First-principles data

DFT (r2SCAN) predicts that Ba3IrN3 (P6_3/m, no. 176) has a density of 6.71 g/cm³, an energy above competing phases of 55 meV/atom, a cohesive energy of 4.55 eV/atom and a states at Fermi level of 0.46 per eV per atom.

hybrid DFT (HSE06) predicts that BiIrTe6 (R-3, no. 148) has a computed band gap of 0.00 eV.

r2SCAN+D4 predicts that GeAs2Te4 (R-3m, no. 166) has a volume of 27.6 Å³ per atom.

r2SCAN, with independent particles gives WRu3 (P-6m2) a film's extinction coefficient k at 193 nm of 2.92, a film's refractive index n at 193 nm of 0.96 and a thickness for an optical density of 3 at 193 nm of 38 nm.

DFT (r2SCAN) gives the (0001) face of Zr4WGe3 (P-31m, no. 162) a work function of 3.12 eV.

r2SCAN+rVV10 predicts that the (210) face of NOF3 (Pnma, no. 62) has a surface energy of 0.07 J/m².

r2SCAN+rVV10 predicts that Ca2HgSe3 (P-3m1, no. 164) has a volume of 25.1 Å³ per atom.

r2SCAN+rVV10 predicts that Ba2GeP2N6 (C222_1, no. 20) has a formation energy of -1.02 eV per atom.

strained cells' stresses (r2SCAN) gives Ba3AlN3 (P2_1/c, no. 14) (temperature: 900, bands: hse06, carriers: holes, doping: 19) a longitudinal modulus, as AMSET was given it of 97 GPa.

r2SCAN+rVV10 gives Cs5SnAs2P (P2_1/c, no. 14) (temperature: 300) a lattice thermal conductivity in its best direction at 300 K by the Boltzmann equation in r2SCAN of 0.23 W/(m K), a mean lattice thermal conductivity with one isotope of each element at 300 K by the Boltzmann equation in r2SCAN of 0.21 W/(m K), a share of the heat-carrying phonons' scattering that is by four-phonon collisions at 300 K by the Boltzmann equation in r2SCAN of 19.2 %, a free path beyond which half of the heat is carried at 300 K by the Boltzmann equation in r2SCAN of 1.4 nm, a lattice thermal conductivity along a at 300 K by the Boltzmann equation in r2SCAN of 0.19 W/(m K) and a lattice thermal conductivity along b at 300 K by the Boltzmann equation in r2SCAN of 0.22 W/(m K).

Boltzmann equation in PET-MAD, on a structure that the potential relaxed and DFT didn't gives RuTeS (P213) (temperature: 300) a share of the lattice thermal conductivity that is tunnelling between modes at 300 K by the Boltzmann equation in a learned potential of 0.73 %, a share of the heat-carrying phonons' scattering that is by four-phonon collisions at 300 K by the Boltzmann equation in a learned potential of 1.5 %, a free path beyond which half of the heat is carried at 300 K by the Boltzmann equation in a learned potential of 100.7 nm, a lattice thermal conductivity along a at 300 K by the Boltzmann equation in a learned potential of 13.93 W/(m K), a lattice thermal conductivity along b at 300 K by the Boltzmann equation in a learned potential of 13.93 W/(m K) and a lattice thermal conductivity along c at 300 K by the Boltzmann equation in a learned potential of 13.93 W/(m K).

DFT (r2SCAN) gives Sc2AsS (I41/amd) a formation energy of -1.88 eV per atom.

Boltzmann equation in the hybrid HSE06 predicts that CaVO(AsO4) (P2_1, no. 4) has a share of the lattice thermal conductivity that is tunnelling between modes at 300 K by the Boltzmann equation in HSE06 of 32.73 % and a mean width of the phonons, as a share of their frequency, in HSE06 at 300 K of 3.7 %.

r2SCAN's bands fitted to HSE06's (with spin-orbit coupling) gives Ga4SnTe9 (P4) (temperature: 600, bands: hse06, carriers: electrons, doping: 19) a band gap of the bands used, in HSE06 with spin-orbit coupling of 1.22 eV.

MPB, on r2SCAN with the gap of HSE06 predicts that Ag2HgGeSeS3 (Cm, no. 8) has a least pitch of two waveguides at 1550 nm of 1321 nm.

PBEsol, with the gap widened to HSE06's gives ZnBe3Se4 (P-43m, no. 215) (carriers: holes) an electronic permittivity with the gap widened to HSE06's of 5.7 and a static permittivity with the gap widened to HSE06's of 7.9.